Calculated properties

Compound & Symmetry & Functional & Remark & Result \\
\hline
Cr$_{10}$BaO$_{15}$ & #64 & r²SCAN+U & - & net magnetic moment 0.00 μB per atom \\
Cr$_6$C$_2$N & #162 & r2SCAN & - & plasma frequency 2.17 eV; rms Fermi velocity 1.96 ×10⁵ m/s; resistivity times mean free path 22.5 ×10⁻¹⁶ Ω m²; lowest plasma frequency 2.06 eV; highest plasma frequency 2.36 eV; resistivity times mean free path along best axis 20.3 ×10⁻¹⁶ Ω m² \\
AlV$_{12}$Ge$_3$ & #47 & r2SCAN & - & field gradient Vzz (Al) 0.16 ×10²¹ V/m²; field gradient's asymmetry (Al) 0.34; quadrupole coupling size (Al) 0.578 MHz; highest NQR line (Al) 0.170 MHz \\
YLa$_3$Ba$_3$Te$_8$ & #166 & r²SCAN+rVV10 & - & nearest neighbours (Y–Te) 3.14 Å; nearest neighbours (La–Te) 3.23 Å; nearest neighbours (Ba–Te) 3.43 Å \\
Ba2PtAu3In4 & P-4m2 & r2SCAN & - & electrons per atom (filled shells, In 5s) 1.4; band centre from the Fermi level (filled shells, In 5s) -5.47 eV; electrons per atom (filled shells, In 5p) 2.3; band centre from the Fermi level (filled shells, In 5p) -2.78 eV \\
FeCo3 & Fm-3m & r2SCAN & - & formation energy -0.08 eV per atom \\
Co$_2$MoTa$_3$ & #42 & r2SCAN & - & theoretical band gap 0.00 eV \\
Pb$_2$Tl$_3$SbS$_6$ & #12 & r²SCAN shifted to the HSE06 gap with spin–orbit coupling & - & theoretical onset above band gap 0.33 eV; onset of direct absorption at 10 per μm 1.32 eV; direct absorption at 589 nm 10 per μm; efficiency of an ideal solar cell 0.5 μm thick by direct absorption 13.2 % \\
TmDy$_3$Li$_4$Te$_8$ & #166 & r²SCAN+rVV10 & - & volume 28.1 Å³ per atom \\
Sr$_2$CuO$_5$C & #87 & r2SCAN & - & volume 12.7 Å³ per atom \\
Ti4VN4 & I4/m & r2SCAN & metallic, and in good metals electrons carry most of the heat & bulk over shear modulus 1.46; longitudinal sound speed 8.99 km/s; transverse sound speed 5.38 km/s; mean sound speed 5.95 km/s; Debye temperature 814 K; minimum lattice thermal conductivity 2.3 W/(m K) \\
ScTiIr & Pnma & r2SCAN & - & absorption of a small sphere in water (400 to 700 nm) 12 μm²/μm³; absorption of a small sphere in water (700 to 1350 nm) 5.6 μm²/μm³ \\
Cu$_2$NiP & #160 & r2SCAN & - & interband ε2 (0.5 eV) 16; interband ε2 (0.75 eV) 27; interband ε2 (1 eV) 21; interband ε2 (1.25 eV) 21; interband ε2 (1.5 eV) 19; interband ε2 (2 eV) 16 \\
CoHf$_3$Si$_3$ & #12 & r2SCAN & - & states at Fermi level with spin-orbit coupling 0.36 per eV per atom; cohesive energy with spin-orbit coupling 6.08 eV/atom \\
Sc$_2$CSb & #166 & r2SCAN & - & nearest neighbours (Sc–C) 2.31 Å; nearest neighbours (Sc–Sb) 3.09 Å \\
SnVTi & #139 & r²SCAN with spin–orbit coupling & - & magnetic anisotropy constant 0.12 MJ/m³; magnetic anisotropy energy 0.041 meV per magnetic atom \\
Sn$_4$InZn$_3$Sr$_2$ & #115 & r2SCAN & - & mean Bader basin volume (Sr) 21.4 Å³; mean Bader basin volume (Zn) 20.2 Å³; mean Bader basin volume (In) 26.1 Å³; mean Bader basin volume (Sn) 32.2 Å³ \\
CuBiTeO$_6$ & #102 & r²SCAN+U & - & states at the Fermi level per eV per atom of its element (Bi 6s) 0.33; states at the Fermi level per eV per atom of its element (Bi 6p) 0.012; states at the Fermi level per eV per atom of its element (Cu 3d) 0.095; states at the Fermi level per eV per atom of its element (Te 5s) 0.020; states at the Fermi level per eV per atom of its element (Te 5p) 0.017; states at the Fermi level per eV per atom of its element (O 2p) 0.14 \\
Au$_5$Cu & #65 & r2SCAN & metallic, and in good metals electrons carry most of the heat & bulk over shear modulus 7.62; longitudinal sound speed 3.22 km/s; transverse sound speed 1.08 km/s; mean sound speed 1.22 km/s; Debye temperature 143 K; minimum lattice thermal conductivity 0.46 W/(m K) \\
Na6Be8O11 & P-1 & r2SCAN & - & shear modulus 38.8 GPa; Young's modulus 99.1 GPa; Poisson ratio 0.28; density 2.50 g/cm³; hydrostatic bulk modulus 68.5 GPa; universal anisotropy index 3.1 \\
Y3Ru2Zn4 & C2/m & r2SCAN & - & volume 19.3 Å³ per atom \\
Ni8GaAs2 & C2/m & r2SCAN & - & colour CIELAB (L*) 80; colour CIELAB (a*) 0.00; colour CIELAB (b*) 7; colour CIELAB (C*) 7 \\
Ga$_2$IrNiFe$_2$Mn$_2$ & #115 & r2SCAN & - & mean Bader basin volume (Mn) 10.5 Å³; mean Bader basin volume (Fe) 11.7 Å³; mean Bader basin volume (Ni) 12.7 Å³; mean Bader basin volume (Ir) 19.8 Å³; mean Bader basin volume (Ga) 12.1 Å³ \\
CeScSi-type TiGdGe & - & r2SCAN & - & formation energy -0.80 eV per atom \\